Computed values

Crystal	Space group	Case	Functional	Computed band gap E_g [eV]
Mo2RhCu	Pmmm	on the lattice of Mo2RhPt	HSE06	0.0
Mg8Cu2AlZn	P422, no. 89	[001] axis strained uniaxially by -0.5%	r2SCAN+D3(BJ)	0.0